HSE06-D3(BJ)//r2SCAN+rVV10 with a ωB97M-V cluster correction gives the reaction N-SiH3* + NH2 → N-SiH2* + NH3 (hydrogen abstraction by a radical; following N-H* + SiH3(NiPr2) → N-SiH3* + HNiPr2; the grafted Si is bonded to one NH of the surface) on β-Si$_{3}$N$_{4}$(0001) surface with 6.0 NH$_{2}$/nm² and 6.0 NH/nm² (1.50 nm² surface cell) (remark: not checked against measurements) a reaction energy after byproduct desorption, relative to the separated reactants of -0.85 eV, a reaction energy from isolated reactants to adsorbed products (before desorption) of -1.01 eV and a desorption energy E$_{des}$ of the gaseous product of 0.16 eV.

r2SCAN+rVV10 gives the reaction Ge-O + H2O → Ge-OH + H-O of one molecule with one Ge-O bond in GeO$_{2}$ with an amorphous structure (at one typical 1.75 Å bond of the attacked GeO4 unit, leaving O shared by 2 Ge with a bond angle of 122°, transition-state values) (remark: a learned potential made the glass; the attacked bond doesn't fully break) an imaginary normal-mode frequency with the remainder of the glass matrix immobilized of 838 cm-1, a r(Ge_attacked–O_leaving) of 1.91 Å, an internuclear distance r between the attacked germanium and the oxygen of the attacking molecule of 1.90 Å, an O–H distance (O from the molecule, H the transferred atom) of 1.20 Å and a r(leaving O···transferred H) of 1.23 Å.

r2SCAN with HSE06 band edges gives Au on In's site in ZnInGaO4 [R3m] a max. stable charge state q of 2 e and a lowest stable defect charge state of -1 e.

ωB97M-V//ωB97X-D3(BJ) predicts that the product complex of the gas-phase reaction Hf(CH3O)(MeCp)2(CH3) + C6H5OH → Hf(OC6H5)(MeCp)2(CH3) + CH3OH (singlet; second reactant: a molecular model of a phenolic hydroxyl; surface modeled: an oxidised carbon mask, or a resist) (remark: not checked against measurements) has an enthalpy at 298 K with respect to the infinitely separated reactants of -47.1 kJ mol⁻¹.

PBE0-D3(BJ)//ωB97X-D3(BJ) gives the gas-phase electron–RhOF$_{2}$ collision process yielding the RhF$_{2}$⁺ fragment ion, a neutral O atom and 2 free electrons (remark: not checked against measurements) a thermodynamic threshold energy at 0 K of 13.71 eV.

r2SCAN gives interstitial O in amorphous In-Ga-Zn oxide (In:Ga:Zn = 1:3:6) (at a site where it rests at charge 0 as a peroxide ion, with O bonded to Zn at 1.97 Å, In at 2.19 Å, and O bonded to Ga at 1.86 Å, Zn at 2.13 Å, Zn at 2.23 Å) (remark: a learned potential made the glass; not checked against measurements, and a related check on crystals missed; a single hole may be bound too weakly; one site in one model; a lower form of another sort isn't counted) a (0/-) level's depth below the conduction band minimum of 0.80 eV, a (-/2-) level's depth below the conduction band minimum of 1.28 eV, a (0/-) level relative to the valence band maximum of 0.65 eV and a (-/2-) level relative to the valence band maximum of 0.17 eV.

transition-state theory on r2SCAN+rVV10 gives dichlorobis(cyclopentadienyl)hafnium adsorbed on a full inhibitor layer of bis(dimethylamino)dimethylsilane (bound by SiMe2(NMe2)2 + H* → SiC4H12N* + C2H7N; 1.7 per nm²) on OH-terminated amorphous HfO$_{2}$ (6.7 OH nm⁻²) (1.19 nm² surface unit cell) (remark: not checked against measurements; one patch of a glass that a learned potential made; with estimated vibrations) an activation energy for molecular desorption from the Arrhenius equation at 250 °C of 0.55 eV, a base-10 logarithm of the Arrhenius A factor for non-dissociative desorption in s⁻¹ at 250 °C of 17.6, a log10 of the molecular desorption rate constant in s⁻¹ at 150 °C of 11.0 and a log10 of the molecular desorption rate constant in s⁻¹ at 250 °C of 12.3.

PBEsol gives a Li$_\text{Ni}$ center in Ni [Fm$\bar{3}$m, cubic] an on-site magnetic moment of the solute of 0.0 μB and a ΔM$_{tot}$ (defective minus pristine cell) of -1.3 μB.